Computed values

Within optB88-vdW//rev-vdW-DF2, the reaction MoCp(CO)(NO)* → Mo(CO)(NO)* + (Cp)* on Mo(110) (remark: the same calculation in rev-vdW-DF2 missed its lab check; a much lower path may exist; an earlier saddle may be higher; no saddle, and the path may rise further) is found to have an energy of the proposed path's top above the adsorbed reactant of 2.01 eV.